SnCdCs₂TeSe₃ (Cm), using the Cs₂ZnSnTeSe₃ cell parameters
functional: HSE06
calculated minimum direct energy gap: 2.672 eV
mh* (harmonic average over directions): 0.631 m_e

Nb₁₂TiTa₂ (I4/m), uniaxial strain ε = -0.75% along [001]
functional: r2SCAN
avg. transverse strain εT: 0.274 %

ZrFeMnGe₂ (I4̄m2), +3% (110) biaxial strain
functional: PBEsol
calculated energy gap: 0.0 eV

Co₄IrTa (F4̄3m)
functional: PBEsol
unit cell dimension a: 6.598 angstrom
density ρ: 14.08 g/cm^3
average nearest-neighbor distance ⟨dNN⟩: 2.459 angstrom

Ag₃Pd₂ (R3̄m)
functional: SevenNet-l3i5 (machine-learned potential)
remark: without LO-TO splitting
highest Γ-point phonon frequency: 175 1/cm

In₂Pt₂Mg₃ (R3̄m)
functional: optPBE-vdW
E_form: -0.6 eV per atom

Ga₂AgSc₂ (P4/mbm)
functional: SevenNet-l3i5 (machine-learned potential)
V/N: 19 Å³ per atom

ReB₃ (R3̄m), -1.5% (0001) biaxial strain
functional: PET-MAD-S 1.6 (machine-learned potential)
strain-induced change in total energy: 6.291 meV atom⁻¹
average of the two in-plane principal stresses (tension taken as positive): -8.045 GPa

Ni₂NbTaSi₂ (Pmn2₁), under 16 GPa pressure
functional: HISS
calculated energy gap: 0.0 eV

T′-type Ni₂La₃O₆, +1.2% (001) biaxial strain
functional: SevenNet-0 (machine-learned potential)
strain-induced change in total energy: 2.494 meV atom⁻¹
average of the two in-plane principal stresses (tension taken as positive): 2.278 GPa

Mg2CdGeS4 (Cm), +2% biaxial strain in the (001) plane
functional: rev-vdW-DF2
strain-induced change in total energy: 6.444 meV atom⁻¹
average of the two in-plane principal stresses (tension taken as positive): 2.733 GPa

Ga₃PtY₄ (Imm2)
functional: HSE06
density of electronic states g(E) within roughly 0.2 eV on either side of the Fermi level: 0.451 states/eV per atom

Ga₂ZnGd₉ (Cmmm)
functional: HSE06
density of electronic states g(E) within roughly 0.4 eV on either side of the Fermi level: 0.659 states/eV per atom
degree of spin polarisation around EF: 22.73 %
maximum site-projected spin moment: 8.060 μ_B

ZnCu₂GeS₂Te₂ (C2), +2.4% biaxial strain in (001), no Poisson relaxation
functional: HSEsol+SOC
calculated energy gap: 0.8 eV

Sn₃Li₂SiTe₆ (C2/m)
functional: r2SCAN
density of electronic states g(E) within roughly 0.4 eV on either side of the Fermi level: 0.347 states/eV per atom

Hg₇S₂Se₂Te₃ (R3m)
functional: r2SCAN
V/N: 31 Å³ per atom

Pd₈Mn (I4/mmm), -0.5% (110) biaxial strain
functional: r2SCAN
strain along the (110) plane normal: 0.678 %

HfTiTa2Si4 (Pmmm), on the lattice of HfTiV2Si4
functional: r2SCAN
density of electronic states g(E) within roughly 0.2 eV on either side of the Fermi level: 0.437 states/eV per atom

rock-salt HgSe (Fm3̄m), I4/mmm starting geometry
functional: PBEsol
density of electronic states g(E) within roughly 0.2 eV on either side of the Fermi level: 0.515 states/eV per atom
average electron speed at the Fermi level: 6.871 10⁵ m/s
E − E_rocksalt: 0.00 meV atom⁻¹

AuInBa₆ (I4/mmm)
functional: PBEsol
lowest ω_opt(Γ) (< 0 if imaginary): 28.94 1/cm

GeSb2S4 (R3m), -0.8% biaxial strain in the (0001) plane
functional: PBEsol0
calculated energy gap: 0.6 eV

C₁₄H₁₄N₄O₄ (P1̄)
functional: r²SCAN+D3(BJ)
remark: doubtful
me*: 3.67 m_e

In₈Cu₂AuAg (I4/mmm)
functional: r2SCAN
density ρ: 8.389 g/cm^3
average nearest-neighbor distance ⟨dNN⟩: 2.752 angstrom

Cr₄BC (I422), +1.6% biaxial strain in (001), no Poisson relaxation
functional: r2SCAN
calculated energy gap: 0.0 eV

Cu₂NCl (P6̄m2)
functional: rev-vdW-DF2
net magnetization: 0.2 μ_B/atom

ScIn3S6 (R-3)
functional: r2SCAN
mh* (harmonic average over directions): 0.957 m_e
energy relative to the ordered R3 structure: -8.873 meV atom⁻¹

Ni₃Co₄Cu (C2/m)
functional: SevenNet-l3i5 (machine-learned potential)
remark: without LO-TO splitting
highest Γ-point phonon frequency: 343 1/cm

WTi₂Si₃C₆ (P3m1)
functional: PET-OMat-S (machine-learned potential)
E_form: 0.0 eV per atom

NbMoB2 (Amm2)
functional: MACE-MPA-0 (machine-learned potential)
remark: without LO-TO splitting
highest Γ-point phonon frequency: 623 1/cm

Na₂CsSbSe₄ (I4̄2m)
functional: HSE06
V/N: 34 Å³ per atom

YbFCl (P4/nmm), under 12 GPa pressure
functional: MACE-MPA-0 (machine-learned potential)
V/N: 15 Å³ per atom

C₆H₇N₃O₃ (P2₁/c), -0.8% (001) biaxial strain
functional: r²SCAN+D3(BJ)
remark: doubtful
me*: 3.84 m_e